First-principles data

Crystal; System; Theory; Remark; Polar displacement of the metals along the metal-oxygen chain axis [Å]
an NbOI2-type monolayer of NbOBr2; at -2% biaxial strain, relaxed from a polar start; r²SCAN+rVV10; "this method missed its lab check; it has no polar well"; 0.001
an NbOI2-type monolayer of NbOCl2; at +2% strain along the halogen-bridged axis with the other axis held, relaxed from a polar start; PBEsol; the same calculation in r2SCAN+rVV10 missed its lab check; 0.114
one-monolayer-thick NbOI2 nanosheet adopting the NbOI2 structure type; at +2% strain along the metal-oxygen chain axis with the other axis held, relaxed from a polar start; r²SCAN+rVV10; this method missed its lab check; 0.183